Computed values

a shorted capacitor of wurtzite Al0.67Sc0.33N (0001) between Al(111) electrodes (6 cation planes thick, ordered alloy with zigzag chains of the rarer cation, fcc Al strained to fit the film, abrupt single-domain model) was studied in PBEsol on r2SCAN+rVV10 geometries (remark: not checked against measurements; the film is so thin that its interfaces distort its middle; an electrode reconstructed), where its out-of-plane electric field in the film (negative when opposite to the polarization) equals 1.4 MV/cm. a short-circuited Pt(111)/wurtzite Al0.67Sc0.33N(0001)/Pt(111) capacitor (8 cation planes thick, ordered alloy with zigzag chains of the rarer cation, fcc Pt strained to fit the film, abrupt single-domain model, with 1/3 N removed and 1/3 O added for each outermost cation at its top interface, polarized toward the top interface) was studied in RPBE on r2SCAN+rVV10 geometries (remark: not checked against measurements), where its out-of-plane electric field in the film (negative when opposite to the polarization) equals -1.7 MV/cm. a short-circuited Pt(111)/wurtzite ZnO(0001)/Pt(111) capacitor (8 cation planes thick, fcc Pt strained to fit the film, abrupt single-domain model) was studied in RPBE on r2SCAN+rVV10 geometries (remark: not checked against measurements; carriers spilled into the film in r2SCAN+rVV10, so barriers and fields reflect a pinned band edge, not the interface), where its out-of-plane electric field in the film (negative when opposite to the polarization) equals 3.3 MV/cm. Within TASK on r2SCAN+rVV10 geometries, an MFM capacitor at V = 0 (film: Pca21 Hf0.5Zr0.5O2 (111), both electrodes: MoN (0001) with N termination) (6 cation planes thick, ordered alloy, NiAs-type MoN strained to fit the film, abrupt single-domain model, polarization counted from cubic fluorite) (remark: not checked against measurements; the electrode is strained by up to 5.4%; an electrode reconstructed) is found to have an out-of-plane electric field in the film (negative when opposite to the polarization) of -2.2 MV/cm. Within RPBE on r2SCAN+rVV10 geometries, an orthorhombic (Pca2_1) Hf0.5Zr0.5O2(001) ferroelectric capacitor with Ni(110) electrodes at zero bias (8 cation planes thick, ordered alloy, fcc Ni strained to fit the film, abrupt single-domain model, polarization counted from cubic fluorite) (remark: not checked against measurements) is found to have an out-of-plane electric field in the film (negative when opposite to the polarization) of 3.1 MV/cm. Within TASK on r2SCAN+rVV10 geometries, an orthorhombic (Pca2_1) Hf0.5Zr0.5O2(001) ferroelectric capacitor with W(110) electrodes at zero bias (8 cation planes thick, ordered alloy, bcc W strained to fit the film, abrupt single-domain model, polarization counted from cubic fluorite, with 1/6 O removed for each outermost cation at its top interface, polarized toward the top interface) (remark: not checked against measurements) is found to have an out-of-plane electric field in the film (negative when opposite to the polarization) of 1.0 MV/cm. a tetragonal KNbO3(001) thin film (space group P4mm) with silver (001) top and bottom electrodes shorted together (17 cation planes thick, ending in NbO2, fcc Ag strained to fit the film, abrupt single-domain model, polarity named as it started) was studied in LDA on r2SCAN+rVV10 geometries (remark: not checked against measurements; the film lost most of its polarization as it relaxed; sensitive to the k-mesh; carriers spilled into the film in r2SCAN+rVV10, so barriers and fields reflect a pinned band edge, not the interface; rough, as the potential in the film isn't linear), where its out-of-plane electric field in the film (negative when opposite to the polarization) equals 0.1 MV/cm. a wurtzite-structured AlN(0001) thin film with titanium-terminated TiB2(0001) top and bottom electrodes shorted together (8 cation planes thick, AlB2-type TiB2 strained to fit the film, abrupt single-domain model) was studied in TASK on r2SCAN+rVV10 geometries (remark: not checked against measurements), where its out-of-plane electric field in the film (negative when opposite to the polarization) equals 11.8 MV/cm. Within LDA on r2SCAN+rVV10 geometries, a tetragonal BaTiO3(001) film (space group P4mm) between two short-circuited MoO2-terminated SrMoO3(001) electrodes (17 cation planes thick, ending in BaO, cubic perovskite SrMoO3 strained to fit the film, abrupt single-domain model) (remark: not checked against measurements; carriers spilled into the film in r2SCAN+rVV10, so barriers and fields reflect a pinned band edge, not the interface) is found to have an out-of-plane electric field in the film (negative when opposite to the polarization) of -1.5 MV/cm. an orthorhombic (Pca2_1) ZrO2(001) ferroelectric capacitor with W(110) electrodes at zero bias (8 cation planes thick, bcc W strained to fit the film, abrupt single-domain model, polarization counted from cubic fluorite) was studied in RPBE on r2SCAN+rVV10 geometries (remark: not checked against measurements), where its out-of-plane electric field in the film (negative when opposite to the polarization) equals 0.7 MV/cm. Within r2SCAN+rVV10, an orthorhombic (Pca2_1) Hf0.5Zr0.5O2(001) ferroelectric capacitor with Mo(110) electrodes at zero bias (8 cation planes thick, ordered alloy, bcc Mo strained to fit the film, abrupt single-domain model, polarization counted from cubic fluorite, with Ti in place of all the outermost cations at its top interface, polarized toward the top interface) (remark: not checked against measurements) is found to have an out-of-plane electric field in the film (negative when opposite to the polarization) of 1.3 MV/cm. Within RPBE on r2SCAN+rVV10 geometries, an orthorhombic (Pca2_1) HfO2(001) ferroelectric capacitor with Re(0001) electrodes at zero bias (8 cation planes thick, hcp Re strained to fit the film, abrupt single-domain model, polarization counted from cubic fluorite) (remark: not checked against measurements; the electrode is strained by up to 5.3%) is found to have an out-of-plane electric field in the film (negative when opposite to the polarization) of 5.7 MV/cm. a shorted capacitor of wurtzite AlN (0001) between Ru(0001) electrodes (6 cation planes thick, hcp Ru strained to fit the film, abrupt single-domain model) was studied in r2SCAN+rVV10 (remark: not checked against measurements; the film is so thin that its interfaces distort its middle; sensitive to the k-mesh), where its out-of-plane electric field in the film (negative when opposite to the polarization) equals 1.2 MV/cm. a wurtzite-structured Al0.75Sc0.25N(0001) thin film with boron-terminated TiB2(0001) top and bottom electrodes shorted together (8 cation planes thick, ordered alloy with zigzag chains of the rarer cation, AlB2-type TiB2 strained to fit the film, abrupt single-domain model) was studied in PBEsol on r2SCAN+rVV10 geometries (remark: not checked against measurements; the electrode is strained by up to 6.8%), where its out-of-plane electric field in the film (negative when opposite to the polarization) equals 7.0 MV/cm. a wurtzite-phase AlN(0001) film with top and bottom CoAl(110) electrodes shorted together (8 cation planes thick, CsCl-type CoAl strained to fit the film, abrupt single-domain model) was studied in RPBE on r2SCAN+rVV10 geometries (remark: not checked against measurements), where its out-of-plane electric field in the film (negative when opposite to the polarization) equals 2.9 MV/cm. a shorted capacitor of wurtzite Al0.67Sc0.33N (0001) on Ti-ended TiN(111) and under Al(111) (8 cation planes thick, ordered alloy with zigzag chains of the rarer cation, rock-salt TiN and fcc Al strained to fit the film, abrupt single-domain model, polarized toward the top interface) was studied in PBEsol on r2SCAN+rVV10 geometries (remark: not checked against measurements; the bottom electrode is strained by up to 5.6%), where its out-of-plane electric field in the film (negative when opposite to the polarization) equals 2.1 MV/cm.